According to SCAN, MgSnO2 (space group Pm, monoclinic) (at 16 gigapascals) has a calculated band gap of 0.6 eV. At the GGA-PBE level, BiIn2Al2As2Sb (space group Pmm2, orthorhombic) (ε = -3% along [010], all other strain components zero) shows a calculated band gap of 0.0 eV. According to HSE06@PBE, InBP2 (space group P-4m2) has a calculated band gap of 0.8 eV. According to HSE06@PBE, ordered Si0.5Ge2.5N4 (space group I-4, tetragonal) ((001)-plane biaxial strain: -1%) has a calculated band gap of 3.5 eV. At the GGA-PBE level, SnZrPb2O6 (space group R3m, rhombohedral) (ε = -2.25% along [0001], all other strain components zero) shows a calculated band gap of 2.9 eV. According to GFN1-xTB (tight binding), ordered Ge0.75Si0.25 (space group R-3m, rhombohedral) ((0001)-plane biaxial strain: +1.5%) has a calculated band gap of 0.3 eV. According to HSE06 hybrid DFT, a sheet of ScSbSeTe2 (-2.4% biaxial strain in its plane) has a calculated band gap of 1.4 eV. According to optB88-vdW, Sn5CdO6 (space group P4mm) has a calculated band gap of 0.0 eV. According to HSE06@PBE, ordered Ba0.5Sr0.5Ga2Te4 (space group C2, monoclinic) (ε = +1.5% along [001], all other strain components zero) has a calculated band gap of 0.8 eV. According to MS2, Ge2Si3 (space group Imm2) has a calculated band gap of 0.8 eV. According to r2SCAN meta-GGA, SnNb2Ba3O9 (space group Cmmm, orthorhombic) has a calculated band gap of 0.0 eV. At the optB88-vdW level, SnRh (space group P6_3/mmc, hexagonal) (fixed PtSn cell) shows a calculated band gap of 0.0 eV.